DFT results

We ran r2SCAN+U on NbNiYO₅ [No. 2] and found that its density is 5.62 g/cm³ and its energy above competing phases is 71 meV/atom.
When GeNbO₄ [No. 9] is calculated with r2SCAN, the density is 5.38 g/cm³, the energy above competing phases is 52 meV/atom and the cohesive energy is 5.93 eV/atom.
When La3Th3PaO13 [R3m] is calculated with r2SCAN, the density is 8.58 g/cm³, the energy above competing phases is 19 meV/atom and the cohesive energy is 7.63 eV/atom.
When O3-RhNaO₂ is calculated with r2SCAN, the density is 6.10 g/cm³ and the cohesive energy is 4.40 eV/atom.